{"formula": "nitratine (NaNO3)", "sg": "R-3c", "xc": "PBE", "net moment [μB per atom]": 0.00}
{"formula": "Zr5Ir6Ge6", "sg": "Im-3m", "xc": "PBE", "net moment [μB per atom]": 0.00}
{"formula": "Rb₃SbSe₄", "sg": "I4̄3m, cubic", "xc": "r2SCAN+rVV10", "net moment [μB per atom]": 0.00}
{"formula": "NaLiN", "sg": "I4/mmm", "xc": "r2SCAN+rVV10", "net moment [μB per atom]": 0.14}